DFT results

[HSE] CaAg2Ga in R-3m, (10-10) facet, 6.5 Å thin film: DOS within ~0.2 eV of EF = 0.409 states/eV per atom
[HSE] NbWMo3 in I4mm, (100) facet, 11.1 Å thin film: DOS within ~0.2 eV of EF = 0.629 states/eV per atom
[r²SCAN] In8Al, (100) film, about 10 Å thick, with Pb for the outermost In (remark: doubtful): DOS within ~0.2 eV of EF = 0.448 states/eV per atom
[GGA-PBEsol] ScAuIn in P63/mmc: DOS within ~0.2 eV of EF = 0.488 states/eV per atom
[HSE] ZrPt5Zn4 in P4/mmm, (110) surface, 6.1 Å film (remark: doubtful): DOS within ~0.2 eV of EF = 0.242 states/eV per atom
[optB86b-vdW] Ca3Pd2Ag in P4/mmm: DOS within ~0.2 eV of EF = 0.367 states/eV per atom
[LDA] Sc6IrAs2 in P-62m, (10-10) surface, 19.0 Å film: DOS within ~0.2 eV of EF = 1.202 states/eV per atom
[HSE] SrAg5In, (100) thin film, roughly 7 Å in thickness, outermost Ag sites occupied by Hg (remark: doubtful): DOS within ~0.2 eV of EF = 0.238 states/eV per atom
[HSE] Mg3Pt7 in C2/m, (100) facet, 20.8 Å thin film: DOS within ~0.2 eV of EF = 0.480 states/eV per atom
[vdW-DF-C09] TiMn2Ga5 in I4/mmm, (100) facet, 7.6 Å thin film: DOS within ~0.2 eV of EF = 0.596 states/eV per atom, spin polarisation near the Fermi level = -8.73 %, maximum spin magnetic moment on a single atom = 3.117 μB
[GGA-PBEsol] Pt7AlGe2 in I4/mmm, (100) surface, 4.0 Å film: DOS within ~0.2 eV of EF = 0.611 states/eV per atom
[HSE] BaPd2GeAs in I4/mmm, (100) facet, 4.4 Å thin film: DOS within ~0.2 eV of EF = 0.663 states/eV per atom
[GGA-PBEsol] Ca3RhIn3Ge2 in P-62m, (10-10) facet, 6.3 Å thin film: DOS within ~0.2 eV of EF = 0.832 states/eV per atom
[r²SCAN] Sc4RhAu2Ag in R-3m, (11-20) surface, 4.7 Å film: DOS within ~0.2 eV of EF = 0.869 states/eV per atom
[GGA-PBEsol] Ni3Fe in P4/nmm: DOS within ~0.2 eV of EF = 1.259 states/eV per atom, spin polarisation near the Fermi level = -62.81 %, maximum spin magnetic moment on a single atom = 2.405 μB [expt.: Ni3Fe (phase not stated): ordered moment 2.97 μB (for Fe, ordered alloy, order about 0.9 assumed, neutron diffraction)]
[r²SCAN] Heusler MgPd2Sb, (110) facet, 6.8 Å thin film: DOS within ~0.2 eV of EF = 0.533 states/eV per atom